compound  symmetry  system  functional  remark  surface energy [J/m^2]
Sc4AlN5  C2/m  (100) surface, 18.0 Å film  optB86b-vdW  doubtful: it includes the strain energy of another functional's geometry  3.82
Li2HfO3  C2/m  (100) surface, 18.7 Å film  LDA  -  0.72
SnS2(001)  Fd-3m  7.8 Å thin film  PET-OMat-S (machine-learned potential)  -  0.29
zincblende HgSe(110)  F-43m  13.0 Å thin film  r2SCAN  -  0.17
YAuZn4  P6/mmm  (11-20) surface, 6.6 Å film  PBE  -  0.99
Sc4InN5  I4/m  (001) surface, 9.1 Å film  PET-OMAD-S (machine-learned potential)  -  1.18
Si3CGe2(11-20)  P3m1  5.5 Å thin film  PET-OMat-S (machine-learned potential)  -  0.70
AlBN2  Cm  (010) surface, 4.1 Å film  PBEsol  -  2.07
Ga2Al2PAs3(11-20)  R3m  9.8 Å thin film  PBEsol  doubtful: it includes the strain energy of another functional's geometry  0.77
Ga3As2Sb(010)  Cc  3.6 Å thin film  MACE-MPA-0+D3(BJ) (machine-learned potential)  -  0.63
auricupride (Cu3Au)  -  (111) slab, 6.6 Å thin film  PBE  -  1.11
ThCr2Si2-type LaCo2P2(101)  -  3.5 Å thin film  MACE-MPA-0 (machine-learned potential)  -  1.44
hexagonal ZnTiO3(0001)  -  9.2 Å thin film  MACE-MPA-0 (machine-learned potential)  -  0.63
CuInAl(110)  Fmmm  8.8 Å thin film  PBE  doubtful: it includes the strain energy of another functional's geometry  0.87
D023 TiAl3  I4/mmm  (100) surface, 5.8 Å film  PBE  -  1.71
YCuAs2  P4/nmm  (100) surface, 3.9 Å film  r2SCAN  doubtful: it includes the strain energy of another functional's geometry  1.03